DFT results

Task: estimate the vdW-DF-C09 result for RhCo3Ni2(11-20) surface (space group P3m1) (6.3-Å-thick slab).
Answer: magnetic moment per atom 1.18 μB per atom

Task: estimate the r2SCAN meta-GGA result for MnNi6Ga (space group P4/mmm).
Answer: cell parameter a 3.555 angstrom and lattice parameter c 7.040 angstrom

Task: estimate the HSE06 hybrid DFT result for a neutral Li interstitial in GeSi6C6Sn (space group Cm) (42-atom cell).
Answer: electronic DOS in a window of about ±0.4 eV centered on the Fermi energy 0.093 states/eV per atom

Task: estimate the r2SCAN-L result for the (11-20) surface of Na4AgI5 (space group R-3m) (6.7 Å film) (remark: doubtful: it includes the strain energy of another functional's geometry).
Answer: surface energy γ 0.24 J/m^2

Task: estimate the PBEsol+DMFT result for TiVO4 (space group C2/m).
Answer: maximum dynamically screened moment of a d shell in the paramagnetic state 0.977 μB and largest equal-time local magnetic moment of any d shell 1.583 μB

Task: estimate the PBEsol+DMFT result for a neutral Ir-on-Rh antisite defect in Y2IrRh (space group P4/mmm) (32-atom host supercell).
Answer: maximum dynamically screened moment of a d shell in the paramagnetic state 0.091 μB and largest equal-time local magnetic moment of any d shell 1.183 μB

Q: What does rev-vdW-DF2 give for LaSnSe (space group I4/mmm)?
A: The electronic DOS in a window of about ±0.4 eV centered on the Fermi energy is 0.512 states/eV per atom.

Task: estimate the DFT (PBEsol) result for Ga2SSeTe (space group Cc).
Answer: bulk modulus 29 GPa

Task: estimate the r2SCAN meta-GGA result for Fe2Au4Pd3 (space group C2/m).
Answer: V/N 15.6 A^3/atom

Q: What does HSE06 hybrid DFT give for Re replacing Mo (site 4 of 4) in W3Mo8 (space group C2/m) (sublattice concentration 1/24)?
A: The electronic DOS in a window of about ±0.4 eV centered on the Fermi energy is 0.440 states/eV per atom.

Q: What does N12 give for yttrium orthoaluminate(010) surface (space group Pmc21) (11.3-Å-thick slab)?
A: The VBM depth below vacuum is 5.84 eV.

Task: estimate the DFT (PBEsol) result for manganese aluminum(101) surface (space group P4/mmm) (12.8-Å-thick slab).
Answer: work function Φ 4.69 eV

Q: What does HSE06 hybrid DFT give for SrMg2Au(110) surface (space group Cmcm) (16.4-Å-thick slab) (remark: doubtful: it includes the strain energy of another functional's geometry)?
A: The surface energy γ is 0.78 J/m^2.

Task: estimate the HSE06 hybrid DFT result for Ca6CoNiMn2O12 (space group R32) (remark: not the ground state).
Answer: magnetic moment per atom 0.50 μB per atom

Q: What does r2SCAN meta-GGA give for Pb4S2SeTe(100) surface (space group C2/m) (21.1-Å-thick slab)?
A: The surface energy γ is 0.42 J/m^2.

Task: estimate the OFR2 result for neutral interstitial La in La5Ag2In (space group I4/mcm) (32-atom host supercell).
Answer: electronic DOS in a window of about ±0.4 eV centered on the Fermi energy 1.219 states/eV per atom

Q: What does r2SCAN meta-GGA give for HfTiW2O8 (space group Cm)?
A: The density is 7.752 g/cm3, the average nearest-neighbor distance is 1.925 angstrom, the cell parameter a is 12.62 angstrom, the b-axis length is 3.979 angstrom, the lattice parameter c is 6.556 angstrom and the β (conventional cell) is 110.1 °.

Q: What does HSE06+D3 give for a 2D slab of ScBi2SbTe6 (space group Pm) (1 layer thick) (remark: doubtful)?
A: The VBM depth below vacuum is 5.63 eV.

Q: What does mBEEF give for Al replacing Si in langasite-type Ba3Ga3Si2NbO14 (sublattice concentration 1/4)?
A: The total spin magnetic moment of the cell is 1 μB and the largest local spin magnetic moment μ_spin is 0.335 μB.

Task: estimate the DFT (PBEsol) result for a neutral H interstitial in Ir3PtAl4 (space group P4/mmm) (32-atom cell, from the pure elements).
Answer: defect formation energy 1.22 eV

Task: estimate the MS-PBEl result for Pt3In8Ga(111) surface (space group Pm-3m) (11.1-Å-thick slab).
Answer: work function Φ 4.01 eV

Task: estimate the HSE06 hybrid DFT result for zinc metavanadate(110) surface (space group Amm2) (5.6-Å-thick slab).
Answer: VBM depth below vacuum 8.73 eV

Q: What does HSE06 hybrid DFT give for a neutral Te-site vacancy (site 3 of 5) in a sheet of hafnium pentatelluride (30-atom host supercell)?
A: The separation of the outermost nuclei along the surface normal is 4.621 angstrom, the average nearest-neighbor outward relaxation at the defect site is -0.085 angstrom and the largest host-atom relaxation distance is 1.254 angstrom.

Q: What does r2SCAN+D3(BJ)+SOC give for Mg2YAg(110) surface (space group F-43m) (9.9-Å-thick slab)?
A: The electronic DOS in a window of about ±0.2 eV centered on the Fermi energy is 0.682 states/eV per atom.

Task: estimate the DFT (PBEsol) result for AlB2-type yttrium diboride.
Answer: cell parameter a 3.274 angstrom, lattice parameter c 3.821 angstrom, density 5.174 g/cm3, average nearest-neighbor distance 2.156 angstrom and average distance between Y and its 12 nearest neighbours 2.688 angstrom
When it is measured, a = 3.304, c = 3.846 Å (AlB2 type) and the density is 5.07 g/cm³ (AlB2 type, calculated from lattice constants, X-ray density).

Q: What does optB86b-vdW give for the (010) surface of SiGe2N4 (space group P21/m) (6.0 Å film)?
A: The VBM depth below vacuum is 6.32 eV.

Q: What does optB88-vdW give for Ti4TaRu(010) surface (space group C2/m) (4.5-Å-thick slab)?
A: The work function Φ is 3.86 eV.

Task: estimate the r2SCAN meta-GGA result for a 2D slab of GeBi2Se4 (space group R-3m) (2 monolayers).
Answer: VBM depth below vacuum 5.62 eV

Task: estimate the r2SCAN meta-GGA result for K substituting for Sr in Sr2PdGa10 (space group I4/mmm) (1 in 4).
Answer: ΔE_sub 1.45 eV

Task: estimate the DFT (PBEsol) result for a neutral F interstitial in Ca2OsInO6 (space group P21/c) (40-atom host supercell, chemical potentials taken from the elemental phases) (remark: not the ground state).
Answer: defect formation energy -0.75 eV

Q: What does HSE06 hybrid DFT give for LaAgOSe(100) surface (space group P4/nmm) (10.2-Å-thick slab)?
A: The computed lowest direct bandgap is 1.621 eV.

Q: What does r2SCAN meta-GGA give for InAl2As3 (space group Cc)?
A: The hole effective mass (harmonic mean over directions) is 0.218 m_0.